Within r2SCAN, Mn₂Ca₂O₂SeS in Cm, No. 8 is found to have a S 3p PDOS per atom integrated over occupied states of 5.3 and an occupied S 3p band center relative to the valence band maximum of -2.79 eV.

AuAgSc₂ in P4/mmm, No. 123 was studied in r2SCAN, where its Sc 3d PDOS per atom integrated over occupied states equals 1.9, its centroid of the occupied Sc 3d PDOS (EF = 0) equals -2.11 eV, its Ag 4d PDOS per atom integrated over occupied states equals 9.7, its centroid of the occupied Ag 4d PDOS (EF = 0) equals -5.31 eV, its Au 5d PDOS per atom integrated over occupied states equals 9.6 and its centroid of the occupied Au 5d PDOS (EF = 0) equals -5.26 eV.

Within r2SCAN+rVV10, C₉H₁₀N₂O in P1̄, No. 2 is found to have a N 2p PDOS per atom integrated over occupied states of 3.4 and an occupied N 2p band center relative to the valence band maximum of -5.28 eV.

SnGa₄Zn in C2/m, No. 12 was studied in r2SCAN, where its Sn 5s PDOS per atom integrated over occupied states equals 1.5, its centroid of the occupied Sn 5s PDOS (EF = 0) equals -6.37 eV, its Sn 5p PDOS per atom integrated over occupied states equals 2.2 and its centroid of the occupied Sn 5p PDOS (EF = 0) equals -3.34 eV.

Within r2SCAN+rVV10, C₁₂H₁₂CoN₄O₄ in C2/c, No. 15 is found to have a N 2p PDOS per atom integrated over occupied states of 3.8, an occupied N 2p band center relative to the valence band maximum of -5.65 eV, a H 1s PDOS per atom integrated over occupied states of 0.6 and an occupied H 1s band center relative to the valence band maximum of -7.11 eV.

Within r2SCAN, HfMn6GaGe5 in P6mm is found to have a Hf 5d PDOS per atom integrated over occupied states of 3.2, a centroid of the occupied Hf 5d PDOS (EF = 0) of -2.68 eV, a Mn 3d PDOS per atom integrated over occupied states of 5.9, a centroid of the occupied Mn 3d PDOS (EF = 0) of -2.07 eV, a Ga 4s PDOS per atom integrated over occupied states of 1.2 and a centroid of the occupied Ga 4s PDOS (EF = 0) of -6.37 eV.

Within r2SCAN, Co₃Si in Fm3̄m, No. 225 is found to have a Co 3d PDOS per atom integrated over occupied states of 7.9, a centroid of the occupied Co 3d PDOS (EF = 0) of -2.74 eV, a Si 3p PDOS per atom integrated over occupied states of 3.2 and a centroid of the occupied Si 3p PDOS (EF = 0) of -5.08 eV.

Within r2SCAN+rVV10, C₄H₄CoN₂O₆V₂ in C2/c, No. 15 is found to have a Co 3d PDOS per atom integrated over occupied states of 7.1, an occupied Co 3d band center relative to the valence band maximum of -2.21 eV, a V 3d PDOS per atom integrated over occupied states of 2.9, an occupied V 3d band center relative to the valence band maximum of -4.68 eV, a C 2p PDOS per atom integrated over occupied states of 2.4 and an occupied C 2p band center relative to the valence band maximum of -6.07 eV.